Q: What does r2SCAN give for La$_{2}$TiRuO$_{6}$ (space group P4/mmm) (at 6 gigapascals)?
A: The near-Fermi-level density of states (DOS, window half-width ≈ 0.2 eV) is 0.254 states/eV per atom.

Q: What does PBEsol give for hexagonal samaria (space group P$\bar{3}$m1) (lattice parameters set to Nd$_{2}$O$_{3}$ values)?
A: The near-Fermi-level density of states (DOS, window half-width ≈ 0.2 eV) is 2.605 states/eV per atom, the spin polarisation near the Fermi level is 100 % and the maximum local spin moment is 5.024 Bohr magnetons.

Q: What does PBE give for WVAs$_{2}$Cl$_{2}$ (space group P$\bar{6}$m2) (at 4 gigapascals)?
A: The near-Fermi-level density of states (DOS, window half-width ≈ 0.2 eV) is 0.588 states/eV per atom.

Task: estimate the PBEsol result for PrPt$_{4}$In (space group F$\bar{4}$3m) ((001) in-plane biaxial strain of +1%).
Answer: near-Fermi-level density of states (DOS, window half-width ≈ 0.2 eV) 1.728 states/eV per atom, spin polarisation near the Fermi level 71.92 %, maximum local spin moment 1.836 Bohr magnetons, energy relative to the unstrained structure 2.450 meV atom⁻¹ and average in-plane stress (σ$_{xx}$ + σ$_{yy}$)/2 (tensile > 0) 2.181 GPa